DFT results

According to DD-r2SCAN, the (La_Hf + Ta_Hf) complex in hafnium dioxide (HfO2) in Pca21 (in its lowest form at each charge) (remark: the supercell may bias an open shell's anisotropy; not checked against measurements) has a slope of the formation energy with tensile biaxial strain in the (001) plane (charge -1, Fermi level at the valence band top) of -263 meV/% and a slope of the formation energy with tensile strain under uniaxial stress along [100] (charge -1, Fermi level at the valence band top) of -64 meV/%.